Simulation summary

Compound	Space group	Case	expt.	Functional	Remark	Result
MgTi2Cu3	P4/mmm	-	-	EAM (force field)	doubtful: it relaxed to a cell whose proportions differ from the given one's by over 8%	V/N 16 Å^3/atom
pseudowollastonite-type strontium metasilicate	-	biaxial ε∥ = +2.4%, (001) plane	-	rigid-ion Morse (force field)	-	E_strain 3.043 meV/atom; ⟨σ∥⟩ (tension positive) 1.274 GPa
Ti6InGa	P-6m2	-	-	PBEsol	-	E_f -0.2 eV/atom
Hf2 Mn1 V3	#166	-	-	MACE-MPA-0 (machine-learned potential)	-	minimum optical phonon frequency ω_min at the Γ point (imaginary modes negative) 119.5 1/cm
Au1 S8 Sc5	#216	-	-	PET-OMAD-S+D3(BJ) (machine-learned potential)	-	V/N 21 Å^3/atom
As1 Na2 O8 P1 Sr2	#38	-	-	MACE-MPA-0 (machine-learned potential)	-	E_f -2.5 eV/atom
Hg3 Mg2 Se3 Te2	#160	biaxial ε∥ = -1.5%, (0001) plane	-	r2SCAN	-	E_strain 3.361 meV/atom; ⟨σ∥⟩ (tension positive) -1.180 GPa
isoferroplatinum (Pt3Fe)	-	-	ordered moment = 3.3 μB (Cu3Au type, for Fe, 0 K, saturation moment)	PBEsol	-	density of states N(E) averaged over approximately EF ± 0.4 eV 1.106 states/eV per atom; spin polarization near EF -38.84 %; highest Γ-point phonon frequency of the simulation cell 221.0 1/cm; maximum site-projected spin moment 3.269 μ_B